DFT results

crystal & space group & system & method & result \\
\hline
GaCu2Ti & P63/mmc, No. 194 & - & DFT-HSE06 & density of states within about 0.2 eV of the Fermi level 0.298 states/eV per atom \\
CaAuZn3 & I4mm & - & SOGGA11 & density of states within about 0.2 eV of the Fermi level 0.487 states/eV per atom \\
AgW5 & Cmmm, No. 65 & +2% biaxial (001) strain at constant perpendicular cell length & DFT-r2SCAN & density of states within about 0.2 eV of the Fermi level 0.831 states/eV per atom; energy relative to the unstrained cell 24.32 meV/atom; mean in-plane stress, positive in tension 11.36 GPa \\
Ti2GeSi2 & Immm & - & DFT-HSE06 & density of states within about 0.2 eV of the Fermi level 0.197 states/eV per atom \\